Task: estimate the r2SCAN+rVV10+SOC result for PtMnS4 in #10 (remark: not the ground state).
Answer: largest single-site spin moment (m_max) 3.202 μB and largest absolute orbital contribution to an atom's magnetic moment 0.003 μB

Task: estimate the r2SCAN+D3(BJ) result for CaMgVI6 in #149.
Answer: largest single-site spin moment (m_max) 2.790 μB